Calculated properties

Formula	Symmetry	System	Theory	Remark	Defect formation energy [eV]
ordered ScHf₀.₇₅Zr₀.₂₅N₂	R-3m	neutral Hf vacancy defect, 32-atom supercell, elemental reference states	PET-OMAD-S (machine-learned potential)	-	4.76
Ni₃Sb	Pm-3n	neutral Ni vacancy defect, in the antimony-rich limit, using a cell of 32 atoms	HSE06	doubtful: it includes the strain energy of another functional's geometry	0.05
LaPtSb	P6₃mc	neutral native La interstitial, 24-atom supercell, elemental reference states	PBEsol	-	2.22
ZrTa2Al4	I4/mmm	neutral Ta vacancy, 28-atom cell, from the pure elements	HSE06	doubtful: it includes the strain energy of another functional's geometry	2.84
NaBaBO3	C2/m	neutral Ba vacancy, 48-atom cell, from the pure elements	PET-OMat-S (machine-learned potential)	-	7.43
MgLa₂Cu₃Zn₄	P-4m2	neutral Cu vacancy defect (8-fold site), 30-atom supercell, elemental reference states	r2SCAN+SOC	doubtful: it includes the strain energy of another functional's geometry	0.78
SmCoSb2	P4/nmm	neutral Co vacancy, 32-atom cell, from the pure elements	PBEsol	-	-0.09
BaAgAuSnSe₄	C2	neutral native Ag interstitial, 32-atom supercell, elemental reference states	r²SCAN	-	1.34
LaIrAs₂	R-3m	neutral antisite As on the Ir sublattice, 32-atom supercell, elemental reference states	PET-MAD-S 1.6 (machine-learned potential)	-	2.19
TiMoAuAl	Pmmm	neutral He at an interstitial site, 32-atom supercell, elemental reference states	r²SCAN	-	4.27
TaNb₂Mo₂Si₁₀	Fmmm	neutral antisite Nb on the Mo sublattice, 45-atom supercell, elemental reference states	r2SCAN+rVV10	-	0.01
YCu₃Al₂	Cmcm	neutral antisite Y on the Al sublattice, 24-atom supercell, elemental reference states	r²SCAN	-	2.41
BaYSe2F	P4/mmm	neutral Y vacancy, 30-atom cell, from the pure elements	MACE-MPA-0 (machine-learned potential)	-	4.90
Sc₃IrO	Cmcm	neutral O vacancy defect, 30-atom supercell, elemental reference states	PBEsol	-	6.28
Mg₆In₂N	Fm-3m	neutral antisite In on the N sublattice, 72-atom supercell, elemental reference states	TM	doubtful: it includes the strain energy of another functional's geometry	3.52
CdSnGe₂O₇	Imma	neutral antisite Sn on the Cd sublattice, 44-atom supercell, elemental reference states	PBEsol	-	0.63